[AFQMC on cohesion (against r2SCAN+rVV10)] In2SnTe (I-42d, no. 122): auxiliary-field quantum Monte Carlo correction to the cohesive energy = -0.08 eV per atom
[r2SCAN+U] Ni2O(SO4) (C2/m, no. 12): highest magnetic moment on any atom = 1.69 Bohr magnetons, magnetization = 0.00 T, lowest energy among non-FM spin configurations, referenced to FM = -1 meV per magnetic atom